Simulation summary

crystal	symmetry	system	method	remark	on-site force constant of Nb (softest direction) [eV/Å²]	on-site force constant of Nb (intermediate direction) [eV/Å²]	on-site force constant of Nb (stiffest direction) [eV/Å²]
beta-gallium sesquioxide	#12	point defect Nb_Ga, octahedral Ga site, charge +2	HSE	-	25.6	29.4	35.7
c-elemental silicon	-	point defect Nb_Si, charge +1, Nb relaxed off the site	GGA-PBEsol	from a small supercell, whose images affect the defect strongly	7.3	16.5	16.5
IGZO (ZnInGaO4)	#160	point defect Nb_Ga, ordered model, charge +2	GGA-PBEsol	its small supercell probably lowers the symmetry	27.4	40.4	40.5
beta-trisilicon tetranitride	-	point defect Nb_Si, charge +1	GGA-PBEsol	its small supercell probably lowers the symmetry	30.5	38.9	46.8